DFT results

r2SCAN+rVV10 gives the reaction Na-O + HF → Na-F + H-O of one molecule with one Na-O bond in Na2Si2O5 with an amorphous structure (at one 2.2 Å bond picked for a low transition state and for a low product, with the attacked Na bonded to 3 O, and the leaving O to 1 Si and 2 Na at angles of 87° and 145° to the bond, in the product) (remark: a learned potential made the glass; other bonds change too; the molecule falls apart with no barrier) a separation between the Na under attack and the departing O of 3.28 Å, a distance between the attacked Na and the F of the molecule of 2.15 Å, a F(molecule)–H(transferred) distance of 3.04 Å and a distance d(O–H) between the leaving and transferred atoms of 0.97 Å.